DFT results

LAK on r2SCAN geometries gives an O atom (bonded to 2 In and 1 Ga at 1.85 to 2.26 Å) in amorphous In-Ga-Zn-O (In:Ga:Zn = 2:1:1) (defect-free, quenched sample 4) (remark: such values missed their lab check; a learned potential made the glass) a ¹⁷O QCC (C_Q) of 4.92 MHz.
r2SCAN gives an O atom (bonded to 2 In and 1 Ga; 2.79 Å from the defect) at an O vacancy holding one H (charge +1; as H on metal; the missing O was bonded to 3 In; nearest metals In at 2.0 Å, In at 2.1 Å, In at 2.2 Å, In at 3.2 Å and Ga at 3.6 Å) in amorphous In-Ga-Zn oxide (In:Ga:Zn = 3:1:1) (remark: such values missed their lab check; a learned potential made the glass) a ¹⁷O QCC (C_Q) of 3.73 MHz and an EFG asymmetry parameter η of 0.74.
HSE06 on r2SCAN geometries predicts that an O atom (bonded to 2 In and 2 Zn; 3.45 Å from the defect) at an O vacancy holding two H (charge +2; as one H on metal and a hydroxyl; the missing O was bonded to 1 In, 1 Ga and 2 Zn; nearest metals In at 2.0 Å, Zn at 2.2 Å, Zn at 2.4 Å, Ga at 2.6 Å and Zn at 3.5 Å) in amorphous In-Ga-Zn-O (In:Ga:Zn = 1:1:2) (remark: such values missed their lab check; a learned potential made the glass; includes a lasting rearrangement of the glass) has a ¹⁷O QCC (C_Q) of 4.28 MHz.
LAK on r2SCAN geometries predicts that an O atom (bonded to 1 Ga and 2 Zn; 2.63 Å from the defect) at an O vacancy holding one H (charge -1; as H on metal; the missing O was bonded to 1 In and 2 Ga; nearest metals Ga at 1.5 Å, In at 1.6 Å, Ga at 2.3 Å, Ga at 3.3 Å and Zn at 3.6 Å) in amorphous In-Ga-Zn oxide (In:Ga:Zn = 1:4:1) (remark: such values missed their lab check; a learned potential made the glass; metals trap two of the electrons, and in HSE06 such forms are almost never as stable as charge +1) has a ¹⁷O QCC (C_Q) of 5.47 MHz.
HSE06 on r2SCAN geometries predicts that an O atom (bonded to 1 In, 1 Ga and 1 Zn; 3.00 Å from the defect) at an O vacancy holding one H (charge +1; as H on metal; the missing O was bonded to 2 In and 1 Ga; nearest metals Ga at 1.5 Å, In at 2.2 Å, In at 2.7 Å, Ga at 3.5 Å and Ga at 3.6 Å) in non-crystalline InGaZnO4 formed by cooling at 270 kelvin per picosecond (remark: such values missed their lab check; a learned potential made the glass) has a ¹⁷O QCC (C_Q) of 5.96 MHz.
r2SCAN predicts that an O atom (bonded to 1 In and 3 Zn; 3.20 Å from the defect) at an O vacancy (charge +2; the missing O was bonded to 4 Zn; nearest metals Zn at 2.0 Å, Zn at 2.1 Å, Zn at 2.2 Å, Zn at 2.8 Å and Zn at 3.3 Å) in amorphous In-Ga-Zn-O (In:Ga:Zn = 1:1:4) (remark: such values missed their lab check; a learned potential made the glass) has a ¹⁷O QCC (C_Q) of 3.98 MHz and an EFG asymmetry parameter η of 0.64.
HSE06 on r2SCAN geometries gives an O atom (bonded to 1 In, 1 Ga and 1 Zn; 2.88 Å from the defect) at interstitial H (charge -1; as a hydroxyl; nearest metals Zn at 2.4 Å, Zn at 2.5 Å, In at 2.8 Å, In at 2.9 Å and In at 2.9 Å) in amorphous In-Ga-Zn oxide (In:Ga:Zn = 2:2:1) (remark: such values missed their lab check; a learned potential made the glass; metals trap two of the electrons, and in HSE06 such forms are almost never as stable as charge +1; includes a lasting rearrangement of the glass) a ¹⁷O QCC (C_Q) of 5.67 MHz.
HSE06 on r2SCAN geometries predicts that an O atom (bonded to 2 In, 1 Ga and 1 Zn; 3.56 Å from the defect) at an O vacancy holding one H (charge -1; as H on metal; the missing O was bonded to 2 In, 1 Ga and 1 Zn; nearest metals In at 1.5 Å, In at 1.8 Å, In at 2.6 Å, In at 2.8 Å and Ga at 3.4 Å) in amorphous In-Ga-Zn-O (In:Ga:Zn = 2:3:1) (remark: such values missed their lab check; a learned potential made the glass; metals trap two of the electrons, and in HSE06 such forms are almost never as stable as charge +1) has a ¹⁷O QCC (C_Q) of 3.55 MHz.
LAK on r2SCAN geometries gives an O atom (bonded to 3 Ga; 2.87 Å from the defect) at an O vacancy (charge 0; the missing O was bonded to 2 Ga and 2 Zn; nearest metals Ga at 1.5 Å, Ga at 1.7 Å, Zn at 2.5 Å, Zn at 2.6 Å and Ga at 3.3 Å) in amorphous oxide of Ga and Zn in the atomic ratio 5:1 (remark: such values missed their lab check; a learned potential made the glass) a ¹⁷O QCC (C_Q) of 3.66 MHz.
r2SCAN with semicore states gives an O atom (bonded to 3 In and 1 Ga at 1.95 to 2.30 Å) in amorphous In-Ga oxide (In:Ga = 3:1) (defect-free, quenched sample 4) (remark: such values missed their lab check; a learned potential made the glass) a ¹⁷O QCC (C_Q) of -2.17 MHz.
r2SCAN predicts that an O atom (bonded to 3 Ga; 3.58 Å from the defect) at interstitial H (charge -1; as H on metal; nearest metals Ga at 1.7 Å, Ga at 1.8 Å, Ga at 2.6 Å, Ga at 3.2 Å and Ga at 3.4 Å) in glassy Ga2O3 (remark: such values missed their lab check; a learned potential made the glass; usually not the lowest form at this charge) has a ¹⁷O QCC (C_Q) of 5.75 MHz and an EFG asymmetry parameter η of 0.37.
LAK on r2SCAN geometries gives an O atom (bonded to 2 In and 2 Zn; 3.39 Å from the defect) at interstitial H (charge -1; as H on metal; nearest metals Zn at 1.7 Å, In at 2.1 Å, Ga at 2.2 Å, In at 3.2 Å and In at 3.7 Å) in amorphous In-Ga-Zn-O (In:Ga:Zn = 4:1:1) (remark: such values missed their lab check; a learned potential made the glass; usually not the lowest form at this charge; includes a lasting rearrangement of the glass) a ¹⁷O QCC (C_Q) of -1.17 MHz.
LAK on r2SCAN geometries gives an O atom (bonded to 1 In and 2 Ga at 1.84 to 2.11 Å) in amorphous In-Ga-Zn-O (In:Ga:Zn = 1:3:2) (defect-free, quenched sample 5) (remark: such values missed their lab check; a learned potential made the glass) a ¹⁷O QCC (C_Q) of 5.12 MHz.
LAK on r2SCAN geometries gives an O atom (bonded to 3 In and 1 Ga; 3.51 Å from the defect) at an O vacancy holding one H (charge +1; as H on metal; the missing O was bonded to 1 In and 2 Ga; nearest metals Ga at 2.1 Å, Ga at 2.5 Å, In at 3.1 Å, Ga at 3.2 Å and Ga at 3.6 Å) in amorphous oxide of In and Ga in the atomic ratio 2:1 (remark: such values missed their lab check; a learned potential made the glass) a ¹⁷O QCC (C_Q) of 3.06 MHz.
r2SCAN with semicore states gives an O atom (bonded to 2 In, 1 Ga and 1 Zn at 1.88 to 2.43 Å) in amorphous In-Ga-Zn-O (In:Ga:Zn = 4:2:3) (defect-free, quenched sample 2) (remark: such values missed their lab check; a learned potential made the glass; the sign means little, as η is near 1) a ¹⁷O QCC (C_Q) of 1.66 MHz.
LAK on r2SCAN geometries predicts that an O atom (bonded to 3 In; 3.99 Å from the defect) at an O vacancy holding two H (charge 0; as two H on metals; the missing O was bonded to 3 In; nearest metals In at 2.0 Å, In at 2.1 Å, In at 2.3 Å, In at 2.8 Å and In at 3.3 Å) in amorphous oxide of In and Zn in the atomic ratio 5:1 (remark: such values missed their lab check; a learned potential made the glass) has a ¹⁷O QCC (C_Q) of 4.86 MHz.
LAK on r2SCAN geometries predicts that an O atom (bonded to 3 In and 1 Ga; 3.71 Å from the defect) at an O vacancy holding two H (charge 0; as two H on metals; the missing O was bonded to 3 In; nearest metals In at 1.7 Å, In at 2.3 Å, In at 2.3 Å, In at 3.1 Å and In at 3.6 Å) in amorphous In-Ga-Zn-O (In:Ga:Zn = 10:1:1) (remark: such values missed their lab check; a learned potential made the glass) has a ¹⁷O QCC (C_Q) of 1.99 MHz.
LAK on r2SCAN geometries gives an O atom (bonded to 1 In and 3 Zn at 1.89 to 2.29 Å) in amorphous In-Ga-Zn oxide (In:Ga:Zn = 3:1:2) (defect-free, quenched sample 4) (remark: such values missed their lab check; a learned potential made the glass) a ¹⁷O QCC (C_Q) of -3.60 MHz.
HSE06 on r2SCAN geometries gives an O atom (bonded to 1 In and 2 Ga; 3.05 Å from the defect) (the lower in coupling of 2 such) at an O vacancy (charge +2; the missing O was bonded to 1 In and 2 Ga; nearest metals In at 2.1 Å, Ga at 2.2 Å, Ga at 2.3 Å, Ga at 2.7 Å and Ga at 3.2 Å) in amorphous oxide of In and Ga in the atomic ratio 1:1 (remark: such values missed their lab check; a learned potential made the glass; includes a lasting rearrangement of the glass) a ¹⁷O QCC (C_Q) of 4.84 MHz.
r2SCAN gives an O atom (bonded to 3 In; 3.34 Å from the defect) at an O vacancy (charge 0; the missing O was bonded to 3 In; nearest metals In at 1.7 Å, In at 1.8 Å, In at 2.8 Å, In at 3.3 Å and In at 3.7 Å) in amorphous oxide of In and Zn in the atomic ratio 2:1 (remark: such values missed their lab check; a learned potential made the glass) a ¹⁷O QCC (C_Q) of 4.67 MHz and an EFG asymmetry parameter η of 0.65.
r2SCAN predicts that an O atom (bonded to 2 In, 1 Ga and 1 Zn at 1.90 to 2.20 Å) in amorphous In-Ga-Zn-O (In:Ga:Zn = 1:2:1) (defect-free, quenched sample 4) (remark: such values missed their lab check; a learned potential made the glass) has a ¹⁷O QCC (C_Q) of -1.43 MHz and an EFG asymmetry parameter η of 0.86.
HSE06 on r2SCAN geometries predicts that an O atom (bonded to 3 In and 1 Zn; 2.61 Å from the defect) at an O vacancy holding one H (charge -1; as H on metal; the missing O was bonded to 2 In and 2 Zn; nearest metals In at 1.6 Å, In at 1.9 Å, In at 2.5 Å, Zn at 2.5 Å and Zn at 2.8 Å) in amorphous In-Ga-Zn-O (In:Ga:Zn = 5:1:6) (remark: such values missed their lab check; a learned potential made the glass; it may ionize in a larger cell; metals trap two of the electrons, and in HSE06 such forms are almost never as stable as charge +1; includes a lasting rearrangement of the glass) has a ¹⁷O QCC (C_Q) of 2.93 MHz.
r2SCAN gives an O atom (bonded to 4 In; to 3 In without the defect; 2.77 Å from the defect) at an O vacancy (charge +2; the missing O was bonded to 4 In; nearest metals In at 2.2 Å, In at 2.3 Å, In at 2.3 Å, In at 2.7 Å and In at 3.6 Å) in glassy In2O3 (remark: such values missed their lab check; a learned potential made the glass; includes a lasting rearrangement of the glass) a ¹⁷O QCC (C_Q) of -1.20 MHz and an EFG asymmetry parameter η of 0.52.
LAK on r2SCAN geometries gives an O atom (bonded to 1 Ga and 3 Zn; 3.55 Å from the defect) at an O vacancy (charge +2; the missing O was bonded to 1 In and 3 Zn; nearest metals Zn at 2.2 Å, In at 2.4 Å, Zn at 2.8 Å, Ga at 3.0 Å and Zn at 3.0 Å) in amorphous In-Ga-Zn-O (In:Ga:Zn = 1:3:6) (remark: such values missed their lab check; a learned potential made the glass) a ¹⁷O QCC (C_Q) of 2.09 MHz.